Relaxed structures from a DFT study of interstitial O near the interface of amorphous HfO2 on monolayer WSe2

They can include metastable forms and reference structures, such as a clean host or a free molecule. Learned potentials proposed many of the starting structures, and made any amorphous part.

A periodic cell (H8Hf50O105Se32W16), relaxed in r2SCAN+rVV10:
211
Lattice="13.1978 0 0 0 11.4296 0 0 0 20.1295" pbc="T T T"
Se 8.657 0.647 1.537
Se 6.972 3.498 1.522
Se 10.319 3.496 1.54
Se 5.282 6.366 1.545
Se 8.643 6.389 1.52
Se 2.01 0.636 1.612
Se 5.311 0.669 1.589
Se 11.95 0.651 1.583
Se 0.38 3.499 1.574
Se 3.643 3.472 1.593
Se 2.012 6.374 1.588
Se 11.952 6.36 1.562
Se 0.381 9.225 1.585
Se 10.309 9.236 1.56
Se 3.64 9.265 1.601
Se 7.002 9.252 1.551
W 5.332 2.578 3.235
W 8.649 2.56 3.187
W 11.93 2.554 3.246
W 0.366 5.405 3.242
W 3.651 5.397 3.225
W 6.984 5.417 3.166
W 10.289 5.409 3.196
W 5.323 8.297 3.193
W 8.645 8.287 3.204
W 11.932 8.26 3.238
W 10.29 11.134 3.234
W 7.003 11.151 3.217
W 2.007 2.54 3.268
W 2.024 8.277 3.26
W 0.373 11.118 3.277
W 3.674 11.139 3.278
Se 7.022 3.534 4.84
Se 5.33 6.371 4.813
Se 8.625 6.362 4.838
Se 5.37 0.684 4.916
Se 8.642 0.675 4.886
Se 11.917 0.656 4.926
Se 0.358 3.516 4.925
Se 3.661 3.506 4.905
Se 10.264 3.521 4.88
Se 2.008 6.357 4.896
Se 11.908 6.354 4.905
Se 0.369 9.205 4.933
Se 3.698 9.215 4.919
Se 6.985 9.231 4.867
Se 10.277 9.223 4.9
Se 2.02 0.642 4.951
H 5.763 6.747 7.024
O 5.446 3.463 7.245
H 2.77 5.692 7.197
H 8.488 7.017 7.316
H 0.355 0.358 7.539
O 0.96 2.085 7.747
O 3.498 6.105 7.681
O 0.099 10.866 7.719
O 11.011 2.485 7.827
O 6.09 6.386 7.861
O 8.406 7.709 7.986
Hf 5.948 1.778 8.1
O 4.013 0.93 8.188
O 2.784 9.381 8.173
O 7.96 1.331 8.434
O 13.118 5.045 8.473
O 1.022 7.67 8.532
Hf 12.721 3.168 8.616
Hf 5 4.758 8.7
O 6.062 10.92 8.665
O 11.93 8.64 8.912
Hf 2.427 1.891 9.043
O 10.687 6.378 9.019
O 3.181 3.794 9.102
Hf 2.957 7.503 9.123
Hf 0.623 9.652 9.116
Hf 10.011 8.241 9.311
Hf 3.985 10.453 9.292
Hf 9.972 2.028 9.372
O 4.956 8.525 9.371
Hf 6.822 7.511 9.467
O 8.79 3.739 9.593
Hf 12.737 6.683 9.558
O 5.836 3.057 9.678
O 9.906 11.233 9.746
O 5.842 0.46 9.802
O 8.126 9.2 9.829
O 2.092 11.4 9.776
Hf 7.875 11.231 9.872
O 6.486 5.575 10.149
O 0.872 2.923 10.223
O 4.034 5.997 10.219
O 11.788 1.339 10.296
O 11.316 3.64 10.319
Hf 9.929 5.181 10.594
O 1.621 6.244 10.587
O 2.243 9.026 10.594
O 8.809 7.031 10.729
O 13.083 10.573 10.94
Hf 7.327 3.292 11.014
Hf 2.388 4.37 10.973
O 8.422 1.45 11.098
O 3.217 2.071 11.08
O 13.119 8.024 11.191
O 10.495 8.98 11.22
O 11.577 6.067 11.395
O 4.141 10.675 11.413
Hf 11.2 11.099 11.376
O 6.388 7.851 11.576
O 7.103 10.466 11.686
Hf 12.674 2.644 11.813
Hf 1.754 10.989 11.837
Hf 5.234 6.059 11.877
O 8.874 4.328 12.11
Hf 1.712 7.737 12.131
Hf 8.45 8.738 12.073
O 6.294 1.893 12.275
Hf 4.391 1.27 12.421
O 0.899 4.246 12.372
O 3.774 4.659 12.381
O 3.812 7.776 12.44
O 6.362 4.446 12.478
O 0.796 1.248 12.648
Hf 5.259 9.344 12.595
Hf 11.694 7.656 12.658
O 11.293 1.229 12.763
O 9.387 10.666 12.887
Hf 7.648 0.505 13.116
O 1.383 9.494 13.162
O 11.799 3.707 13.339
O 2.96 0.168 13.396
O 9.744 8.048 13.512
O 0.44 7.103 13.607
O 5.611 11.276 13.595
O 7.15 8.921 13.713
O 11.913 9.533 13.663
O 8.562 2.241 13.787
Hf 7.852 4.216 13.918
O 3.699 2.471 13.973
O 5.229 6.291 14.047
Hf 0.049 5.046 14.128
O 7.986 6.216 14.085
O 11.446 6.19 14.149
Hf 10.54 2.4 14.248
Hf 4.266 4.356 14.424
Hf 1.881 1.53 14.472
O 2.659 5.593 14.583
O 4.783 8.986 14.612
O 0.699 3.133 14.838
Hf 10.226 10.033 14.79
O 6.231 3.866 15.05
O 9.61 4.255 15.131
Hf 6.636 7.516 15.075
Hf 0.334 9.399 15.061
O 7.704 11.333 15.1
Hf 9.756 6.487 15.153
O 10.215 0.656 15.303
Hf 3.485 7.283 15.257
O 1.211 11.238 15.448
Hf 5.627 10.721 15.542
O 2.059 8.595 15.782
O 10.171 8.341 15.941
O 11.928 10.309 16.031
O 11.511 2.595 16.098
O 13.153 5.189 16.154
O 7.951 6.836 16.431
O 5.186 7.09 16.398
O 2.293 2.076 16.48
O 4.22 3.982 16.525
O 6.068 1.129 16.613
O 6.666 9.334 16.58
O 12.894 8.015 16.825
O 4.012 11.062 16.797
Hf 8.31 0.774 16.916
O 8.131 2.857 16.854
Hf 0.245 3.22 16.899
Hf 11.402 0.578 17.139
Hf 6.195 3.386 17.051
O 10.205 5.832 17.092
O 2.944 6.577 17.079
O 9.608 10.595 17.153
Hf 10.096 3.721 17.255
Hf 1.947 0.142 17.409
O 0.088 1.188 17.602
Hf 1.682 8.005 17.836
Hf 10.804 8.907 17.796
Hf 12.374 6.122 17.901
O 9.965 1.683 17.989
O 6.452 5.128 18.031
Hf 3.217 3.111 18.087
O 11.902 4.096 18.166
Hf 4.739 6.47 18.223
Hf 8.169 6.423 18.315
O 1.389 9.95 18.322
Hf 5.088 0.494 18.401
O 1.424 3.769 18.372
O 7.311 0.049 18.517
Hf 7.087 9.424 18.532
O 5.238 2.569 18.643
O 8.871 8.363 18.594
O 11.731 10.55 18.709
O 3.122 1.121 18.785
O 9.003 4.562 18.919
O 0.801 6.613 18.883
O 11.277 7.41 18.935
O 6.461 7.489 18.895
O 3.61 8.082 18.921
H 12.672 10.43 18.938
O 3.632 4.966 19.141
H 4.115 8.913 19.143
H 2.71 5.282 19.235
O 5.267 10.084 19.15
H 8.47 3.972 19.47

A periodic cell (H8Hf50O105Se32W16), relaxed in r2SCAN+rVV10:
211
Lattice="13.1978 0 0 0 11.4296 0 0 0 20.1295" pbc="T T T"
Se 6.969 3.517 1.531
Se 5.277 6.389 1.546
Se 8.64 6.41 1.525
Se 2.003 0.658 1.616
Se 5.308 0.689 1.598
Se 8.652 0.67 1.551
Se 11.941 0.673 1.593
Se 0.371 3.521 1.582
Se 3.637 3.49 1.593
Se 10.312 3.516 1.556
Se 2.003 6.396 1.587
Se 11.946 6.381 1.576
Se 0.373 9.247 1.591
Se 3.633 9.291 1.601
Se 7.002 9.277 1.554
Se 10.304 9.259 1.571
W 5.325 2.602 3.242
W 8.641 2.581 3.203
W 3.639 5.418 3.222
W 6.982 5.439 3.17
W 10.28 5.431 3.208
W 5.319 8.327 3.191
W 8.638 8.306 3.212
W 11.926 8.283 3.248
W 7 11.17 3.228
W 10.284 11.156 3.248
W 2.001 2.562 3.272
W 11.924 2.576 3.258
W 0.363 5.428 3.251
W 2.019 8.298 3.262
W 0.367 11.14 3.284
W 3.666 11.162 3.284
Se 5.318 6.4 4.797
Se 5.364 0.705 4.924
Se 8.636 0.695 4.901
Se 11.912 0.677 4.937
Se 0.356 3.539 4.933
Se 3.652 3.533 4.905
Se 10.259 3.544 4.894
Se 7.011 3.561 4.852
Se 2.008 6.383 4.903
Se 8.617 6.386 4.85
Se 11.903 6.376 4.914
Se 0.366 9.226 4.939
Se 3.693 9.236 4.92
Se 6.978 9.247 4.875
Se 10.27 9.241 4.911
Se 2.014 0.665 4.957
H 5.659 6.499 6.929
O 5.369 3.416 7.244
H 2.607 5.569 7.386
H 0.303 0.343 7.555
O 3.398 6.016 7.717
H 8.401 6.404 7.673
O 0.936 2.093 7.773
O 5.987 6.182 7.786
O 0.034 10.86 7.751
O 10.973 2.48 7.873
Hf 5.949 1.707 8.051
O 3.966 0.974 8.208
O 8.285 7.205 8.195
O 2.689 9.442 8.168
O 7.955 1.396 8.411
O 8.548 9.696 8.357
O 13.117 5.009 8.54
O 1.005 7.643 8.563
Hf 12.679 3.133 8.66
Hf 4.936 4.639 8.726
O 11.877 8.594 8.892
O 10.657 6.336 8.981
Hf 2.991 7.566 9.047
O 5.976 11.218 8.971
Hf 2.387 1.899 9.077
O 4.961 8.646 9.078
Hf 0.615 9.63 9.112
O 3.119 3.847 9.194
Hf 9.93 8.207 9.249
Hf 4.024 10.521 9.236
Hf 9.944 2.051 9.445
Hf 6.552 7.348 9.396
Hf 12.665 6.685 9.525
O 8.759 3.762 9.596
O 7.903 9.128 9.579
O 5.761 2.847 9.682
O 2.079 0.005 9.815
Hf 7.837 11.25 9.752
O 9.897 11.322 9.869
O 4.443 6.405 10.055
O 6.53 5.335 10.186
O 11.812 1.358 10.327
O 0.822 2.883 10.27
O 11.259 3.641 10.377
Hf 9.877 5.208 10.588
O 1.903 6.231 10.609
O 2.273 9.053 10.61
O 8.854 7.078 10.826
O 13.056 10.534 10.941
O 8.323 1.486 11.049
Hf 7.25 3.357 10.994
O 3.179 2.135 11.118
Hf 2.284 4.28 11.065
O 13.165 7.959 11.153
O 10.448 9.011 11.165
O 4.319 10.759 11.309
O 11.555 6.081 11.371
Hf 11.174 11.096 11.403
O 6.393 7.874 11.493
O 7.195 10.45 11.614
Hf 12.604 2.632 11.845
Hf 1.685 10.985 11.832
Hf 5.263 6.084 11.906
O 8.818 4.346 12.104
Hf 1.774 7.716 12.102
Hf 8.503 8.708 12.116
O 6.279 1.929 12.308
O 3.777 4.747 12.295
Hf 4.398 1.265 12.384
O 0.82 4.246 12.408
O 3.854 7.818 12.462
O 6.308 4.444 12.571
Hf 11.728 7.648 12.641
Hf 5.302 9.365 12.573
O 0.759 1.235 12.67
O 11.263 1.238 12.796
O 9.422 10.678 12.916
Hf 7.665 0.525 13.058
O 1.38 9.476 13.16
O 2.967 0.163 13.34
O 11.749 3.721 13.373
O 9.773 8.076 13.541
O 0.458 7.053 13.554
O 5.645 11.272 13.561
O 7.148 8.91 13.684
O 11.929 9.526 13.65
O 8.573 2.246 13.789
O 3.698 2.498 13.932
Hf 7.883 4.228 13.926
O 8.015 6.239 14.095
O 11.443 6.214 14.148
O 5.265 6.332 14.053
Hf 0.002 5.05 14.155
Hf 10.529 2.401 14.295
Hf 4.348 4.351 14.394
Hf 1.896 1.542 14.453
O 2.747 5.58 14.575
O 4.813 9.007 14.616
O 0.689 3.125 14.838
Hf 10.252 10.047 14.805
Hf 0.36 9.424 15.045
O 6.285 3.897 15.089
Hf 6.658 7.54 15.098
O 7.72 11.338 15.072
O 9.619 4.263 15.16
Hf 9.767 6.497 15.188
Hf 3.519 7.285 15.254
O 10.193 0.667 15.36
O 1.254 11.244 15.429
Hf 5.663 10.734 15.522
O 2.054 8.571 15.765
O 10.188 8.354 15.959
O 11.958 10.35 16.005
O 11.521 2.596 16.129
O 13.155 5.192 16.171
O 5.21 7.1 16.41
O 2.309 2.081 16.461
O 4.257 3.964 16.495
O 7.968 6.836 16.452
O 6.099 1.139 16.606
O 6.705 9.345 16.57
O 4.042 11.073 16.78
Hf 8.336 0.774 16.898
O 8.161 2.851 16.872
Hf 0.263 3.213 16.905
O 12.882 8.025 16.853
Hf 6.23 3.398 17.073
O 10.226 5.835 17.116
O 2.967 6.584 17.078
Hf 11.419 0.576 17.175
O 9.635 10.59 17.189
Hf 10.115 3.719 17.294
Hf 1.979 0.148 17.396
O 0.116 1.187 17.602
Hf 1.693 8.005 17.826
Hf 10.829 8.896 17.819
Hf 12.388 6.119 17.933
O 9.985 1.684 18.022
Hf 3.245 3.116 18.063
O 6.463 5.139 18.055
O 11.925 4.094 18.193
Hf 4.752 6.489 18.238
Hf 8.18 6.429 18.342
O 1.411 9.954 18.3
Hf 5.115 0.499 18.388
O 1.452 3.771 18.362
O 7.331 0.056 18.508
Hf 7.115 9.438 18.531
O 5.255 2.573 18.646
O 8.89 8.361 18.612
O 11.784 10.532 18.71
O 3.145 1.128 18.768
O 9.012 4.566 18.943
O 0.829 6.613 18.887
O 6.477 7.506 18.902
O 3.617 8.097 18.923
H 12.732 10.406 18.911
O 11.29 7.402 18.967
O 3.654 4.965 19.128
H 4.123 8.928 19.142
O 5.288 10.09 19.137
H 2.729 5.274 19.224
H 8.487 3.979 19.504

A periodic cell (H8Hf50O105Se32W16), relaxed in r2SCAN+rVV10:
211
Lattice="13.1978 0 0 0 11.4296 0 0 0 20.1295" pbc="T T T"
Se 8.581 0.489 1.546
Se 6.918 3.34 1.523
Se 10.25 3.345 1.549
Se 8.571 6.243 1.54
Se 1.958 0.482 1.594
Se 5.256 0.512 1.601
Se 11.881 0.484 1.583
Se 0.312 3.34 1.565
Se 3.597 3.311 1.576
Se 1.967 6.224 1.57
Se 5.237 6.208 1.552
Se 11.88 6.201 1.566
Se 0.312 9.073 1.575
Se 3.595 9.093 1.599
Se 6.942 9.092 1.562
Se 10.242 9.082 1.573
W 5.283 2.434 3.243
W 8.587 2.4 3.2
W 11.868 2.381 3.242
W 3.585 5.213 3.215
W 6.92 5.243 3.181
W 0.342 5.269 3.224
W 10.208 5.268 3.205
W 5.278 8.143 3.202
W 8.586 8.13 3.226
W 11.874 8.092 3.236
W 6.929 10.982 3.232
W 10.211 10.99 3.243
W 1.936 2.39 3.253
W 1.936 8.119 3.254
W 0.332 10.968 3.272
W 3.612 10.967 3.268
Se 5.255 6.186 4.8
Se 1.964 0.495 4.946
Se 5.288 0.516 4.908
Se 8.569 0.519 4.903
Se 11.861 0.496 4.929
Se 3.612 3.341 4.914
Se 0.301 3.366 4.905
Se 6.954 3.369 4.87
Se 10.209 3.366 4.883
Se 1.957 6.202 4.898
Se 8.555 6.207 4.863
Se 11.859 6.192 4.9
Se 3.627 9.048 4.914
Se 0.305 9.058 4.936
Se 6.924 9.073 4.895
Se 10.226 9.069 4.905
H 5.3 7.208 7.002
O 5.494 3.473 7.292
H 8.504 6.938 7.442
H 2.541 5.626 7.533
H 0.268 0.392 7.601
O 3.325 6.191 7.621
O 5.88 6.737 7.609
O 0.856 2.134 7.749
O 0.018 10.883 7.687
O 10.888 2.595 7.909
O 8.43 7.71 8.016
O 2.737 9.47 8.124
O 3.979 1.055 8.257
O 13.085 5.1 8.423
Hf 5.84 1.876 8.484
Hf 4.963 4.975 8.539
O 0.95 7.746 8.532
Hf 12.635 3.237 8.667
O 6.06 11.008 8.661
O 7.872 1.627 8.751
O 11.856 8.642 8.933
Hf 2.344 2.018 9.046
O 3.13 3.903 8.982
Hf 2.876 7.615 9.13
Hf 0.536 9.704 9.148
O 10.665 6.327 9.184
Hf 4.029 10.567 9.188
Hf 6.673 7.812 9.304
O 4.81 8.599 9.306
Hf 9.978 8.182 9.431
Hf 9.938 2.105 9.52
Hf 12.712 6.689 9.604
O 2.071 0.075 9.731
O 5.697 3.498 9.76
O 6.421 5.958 9.848
O 9.776 11.384 9.829
O 8.785 3.832 9.903
O 8.14 9.25 9.875
Hf 7.652 11.31 9.963
O 0.873 3.046 10.224
O 3.977 6 10.191
O 11.803 1.418 10.279
O 11.365 3.726 10.393
O 5.976 1.273 10.575
O 1.608 6.323 10.585
O 2.192 9.115 10.556
Hf 9.947 5.194 10.917
O 13.066 10.68 10.938
Hf 7.214 3.063 10.99
Hf 2.519 4.433 10.973
O 8.962 7.051 11.014
O 3.216 2.246 11.074
O 13.098 8.126 11.189
O 10.503 9.08 11.262
O 4.221 10.754 11.28
O 8.463 1.429 11.37
Hf 11.155 11.19 11.392
O 11.706 6.098 11.489
O 6.36 7.99 11.471
Hf 5.348 6.127 11.732
Hf 12.728 2.761 11.844
O 7.104 10.498 11.764
Hf 1.792 11.152 11.756
O 6.813 4.745 12.137
Hf 1.702 7.822 12.089
Hf 8.46 8.809 12.115
Hf 4.596 1.407 12.267
O 4.001 4.655 12.345
O 1.035 4.359 12.401
O 3.795 7.854 12.351
O 9.402 4.016 12.515
Hf 5.232 9.412 12.54
O 0.83 1.352 12.664
O 11.29 1.364 12.731
Hf 11.693 7.744 12.691
O 6.448 2.338 12.836
O 9.405 10.707 12.955
O 1.475 9.65 13.09
O 3.084 0.347 13.222
Hf 7.714 0.588 13.21
O 12.002 3.772 13.459
O 9.755 8.128 13.6
O 11.93 9.65 13.601
O 5.664 11.382 13.557
O 0.464 7.319 13.662
O 7.075 8.889 13.708
Hf 7.851 4.119 13.832
O 5.276 6.343 13.889
O 3.801 2.59 13.955
O 8.059 6.157 14.081
O 8.556 2.167 14.224
Hf 10.567 2.529 14.225
Hf 0.188 5.163 14.187
O 11.515 6.258 14.188
Hf 2.027 1.65 14.411
Hf 4.26 4.472 14.431
O 2.627 5.733 14.487
O 4.666 9.091 14.557
Hf 10.259 10.042 14.838
O 0.908 3.287 14.911
Hf 0.433 9.565 14.863
Hf 6.675 7.418 14.996
O 6.222 4.07 15.061
O 7.79 11.169 15.132
O 9.629 4.286 15.246
Hf 9.803 6.468 15.182
Hf 3.444 7.41 15.211
O 10.335 0.683 15.282
O 1.358 11.324 15.35
Hf 5.68 10.701 15.47
O 1.955 8.633 15.815
O 10.248 8.324 15.996
O 12.068 10.305 15.998
O 11.58 2.64 16.085
O 13.172 5.254 16.245
O 5.155 7.007 16.27
O 7.974 6.831 16.42
O 6.113 1.165 16.509
O 2.431 2.059 16.475
O 6.602 9.238 16.529
O 4.211 4.089 16.567
Hf 8.395 0.8 16.823
O 4.089 11.031 16.77
Hf 0.274 3.263 16.904
O 8.142 2.883 16.981
Hf 6.21 3.389 16.986
O 2.908 6.644 17.034
Hf 11.482 0.57 17.081
O 12.795 7.968 17.123
O 9.725 10.586 17.101
O 10.22 5.862 17.188
Hf 10.12 3.717 17.27
Hf 2.012 0.137 17.352
O 0.175 1.185 17.543
Hf 10.884 8.856 17.84
Hf 1.624 8.006 17.866
O 10.034 1.666 17.953
O 6.473 5.109 18.028
Hf 3.255 3.089 18.081
Hf 12.363 6.102 18.067
Hf 4.733 6.421 18.12
O 11.922 4.065 18.228
Hf 5.151 0.481 18.316
Hf 8.195 6.4 18.281
O 1.449 9.965 18.346
O 1.453 3.705 18.424
Hf 7.083 9.372 18.43
O 7.361 11.428 18.372
O 5.277 2.544 18.609
O 8.864 8.355 18.616
O 11.814 10.538 18.695
O 3.182 1.076 18.774
H 12.775 10.411 18.838
O 6.432 7.458 18.853
O 3.638 8.035 18.918
O 9.011 4.549 18.976
O 0.85 6.581 19.01
O 11.234 7.377 19.127
H 4.143 8.858 19.135
O 3.631 4.976 19.156
H 2.701 5.283 19.202
O 5.335 10.114 19.199
H 8.361 3.931 19.335

A periodic cell (H8Hf50O105Se32W16, charge -1, net moment 1 μB), relaxed in r2SCAN+rVV10:
211
Lattice="13.1978 0 0 0 11.4296 0 0 0 20.1295" pbc="T T T"
Se 8.579 0.529 1.537
Se 6.909 3.379 1.511
Se 10.243 3.383 1.542
Se 5.225 6.25 1.532
Se 8.57 6.282 1.526
Se 1.941 0.523 1.587
Se 11.872 0.533 1.58
Se 5.247 0.552 1.583
Se 0.303 3.382 1.556
Se 3.581 3.35 1.564
Se 11.873 6.245 1.551
Se 1.946 6.262 1.559
Se 0.303 9.113 1.57
Se 3.58 9.139 1.581
Se 6.937 9.133 1.551
Se 10.234 9.123 1.563
W 1.933 2.429 3.248
W 8.574 2.441 3.19
W 11.861 2.432 3.241
W 5.269 2.468 3.226
W 0.312 5.298 3.22
W 3.575 5.264 3.197
W 6.915 5.289 3.163
W 10.209 5.302 3.197
W 11.864 8.139 3.231
W 1.942 8.16 3.243
W 5.261 8.181 3.185
W 8.574 8.17 3.215
W 6.924 11.027 3.219
W 10.209 11.026 3.238
W 0.314 11.008 3.267
W 3.601 11.013 3.256
Se 5.245 6.229 4.784
Se 8.546 6.244 4.849
Se 1.956 0.533 4.938
Se 11.851 0.54 4.926
Se 5.278 0.559 4.897
Se 8.56 0.559 4.894
Se 0.295 3.406 4.907
Se 3.6 3.387 4.899
Se 6.943 3.413 4.852
Se 10.195 3.406 4.878
Se 1.946 6.241 4.882
Se 11.847 6.235 4.896
Se 0.301 9.094 4.927
Se 3.622 9.092 4.904
Se 6.909 9.112 4.878
Se 10.214 9.108 4.9
H 5.339 7.15 6.973
O 5.475 3.448 7.308
H 8.491 6.942 7.416
H 2.531 5.643 7.503
H 0.255 0.371 7.608
O 3.322 6.187 7.647
O 5.884 6.701 7.626
O 0.005 10.865 7.723
O 0.848 2.098 7.765
O 10.872 2.59 7.907
O 8.426 7.69 8.022
O 2.701 9.454 8.183
O 3.965 1.022 8.281
Hf 5.822 1.858 8.486
Hf 4.951 4.949 8.543
O 13.087 5.071 8.454
O 0.948 7.715 8.56
Hf 12.628 3.206 8.667
O 6.051 10.976 8.669
O 7.855 1.614 8.76
O 3.118 3.874 8.989
O 11.857 8.608 8.952
Hf 2.329 1.984 9.066
O 10.665 6.296 9.197
Hf 2.866 7.583 9.169
Hf 0.54 9.679 9.161
Hf 4.019 10.545 9.217
Hf 6.667 7.786 9.307
O 4.798 8.572 9.322
Hf 9.977 8.15 9.432
Hf 9.923 2.094 9.511
Hf 12.712 6.66 9.629
O 2.065 0.054 9.788
O 5.686 3.476 9.771
O 9.759 11.37 9.81
O 8.771 3.814 9.912
O 6.413 5.938 9.863
O 8.137 9.227 9.88
Hf 7.637 11.288 9.96
O 0.865 3.015 10.228
O 3.975 5.971 10.211
O 11.801 1.392 10.251
O 11.35 3.694 10.399
O 5.963 1.247 10.579
O 1.612 6.301 10.61
O 2.176 9.095 10.612
Hf 9.944 5.167 10.927
Hf 7.201 3.036 10.995
Hf 2.528 4.404 10.977
O 8.959 7.027 11.013
O 13.035 10.64 10.956
O 3.222 2.247 11.086
O 13.096 8.087 11.222
O 10.502 9.063 11.264
O 4.238 10.723 11.298
O 8.455 1.406 11.372
Hf 11.129 11.181 11.366
O 11.7 6.064 11.507
O 6.362 7.966 11.482
Hf 5.348 6.103 11.746
Hf 12.727 2.722 11.837
O 7.1 10.48 11.765
Hf 1.747 11.063 11.808
O 6.813 4.719 12.143
Hf 1.698 7.794 12.141
Hf 8.462 8.789 12.106
Hf 4.575 1.37 12.27
O 1.037 4.318 12.393
O 4.012 4.62 12.35
O 3.798 7.83 12.381
O 9.399 3.984 12.524
Hf 5.246 9.39 12.552
O 0.808 1.304 12.675
O 11.267 1.351 12.705
Hf 11.689 7.721 12.708
O 6.431 2.309 12.839
O 9.408 10.693 12.944
O 3.064 0.294 13.231
Hf 7.702 0.573 13.209
O 1.428 9.584 13.162
O 11.992 3.748 13.436
O 9.743 8.098 13.588
O 5.661 11.357 13.569
O 0.454 7.26 13.693
O 7.103 8.881 13.707
O 11.926 9.582 13.691
Hf 7.845 4.101 13.841
O 5.275 6.319 13.912
O 3.773 2.537 13.959
O 8.047 6.137 14.077
O 8.547 2.148 14.233
Hf 10.558 2.519 14.211
Hf 0.184 5.125 14.156
O 11.5 6.226 14.19
Hf 1.996 1.584 14.425
Hf 4.248 4.415 14.428
O 2.638 5.695 14.479
O 4.722 9.054 14.57
Hf 10.226 10.044 14.835
O 0.894 3.237 14.887
Hf 6.683 7.416 14.995
Hf 0.376 9.431 15.012
O 6.215 4.041 15.057
O 7.803 11.164 15.129
O 9.623 4.277 15.238
Hf 9.79 6.461 15.169
Hf 3.496 7.363 15.199
O 10.369 0.677 15.255
O 1.302 11.27 15.391
Hf 5.684 10.69 15.485
O 2.081 8.645 15.803
O 10.224 8.324 15.982
O 11.578 2.647 16.078
O 12.005 10.277 16.079
O 0.015 5.233 16.193
O 5.196 7.012 16.292
O 7.979 6.825 16.416
O 6.125 1.159 16.512
O 2.407 2.048 16.478
O 6.634 9.254 16.547
O 4.209 4.047 16.554
Hf 8.371 0.818 16.827
O 4.088 11.04 16.765
Hf 0.289 3.253 16.892
O 12.922 8.004 16.893
O 8.139 2.901 16.975
Hf 6.21 3.399 16.998
O 2.956 6.607 17.025
Hf 11.472 0.603 17.078
O 9.679 10.614 17.097
O 10.231 5.87 17.165
Hf 10.129 3.734 17.26
Hf 2.001 0.132 17.36
O 0.162 1.195 17.558
Hf 1.7 8.012 17.831
Hf 10.889 8.928 17.789
O 10.023 1.688 17.946
Hf 12.4 6.143 17.939
O 6.48 5.117 18.032
Hf 3.256 3.083 18.085
Hf 4.762 6.433 18.139
O 11.946 4.114 18.184
Hf 5.15 0.482 18.323
Hf 8.21 6.418 18.283
O 1.448 9.958 18.337
O 7.36 0.029 18.396
O 1.46 3.717 18.409
Hf 7.118 9.396 18.446
O 5.281 2.546 18.61
O 8.902 8.365 18.598
O 11.769 10.6 18.72
O 3.184 1.077 18.774
O 0.858 6.602 18.914
O 6.47 7.476 18.854
O 3.672 8.06 18.89
H 12.718 10.478 18.911
O 9.032 4.571 18.961
O 11.344 7.465 19.001
O 3.65 4.974 19.139
H 4.181 8.884 19.115
H 2.721 5.283 19.192
O 5.341 10.107 19.172
H 8.404 3.957 19.363
